Task: estimate the GLLB-SC result for rhombohedral Al7Te10 (space group R32, no. 155) (under biaxial strain of -1% in the (10-10) plane).
Answer: theoretical smallest direct gap 2.788 eV